Compound	System	Theory	⟨r(Zr–O_carboxyl)⟩ [angstrom]	avg. d(Zr–N_amine) [angstrom]	Mean length of the bonds between Zr and the ligand's endocyclic N [angstrom]	d_avg(Zr–OH) [angstrom]	Zr–water bond distance (avg.) [angstrom]	Count of donated hydrogen bonds to outer-sphere water
[Zr(C6H8N3O2)(OH)3(H2O)] species in an aqueous medium	capped octahedral, singlet, ligand bound by 1 amine N, 1 carboxyl O and 1 ring N, protonated at ring N; ligand, in any protonation state: L-histidinate	B3LYP-D4/C-PCM with 12 explicit outer waters	2.255	2.368	2.387	2.057	2.362	6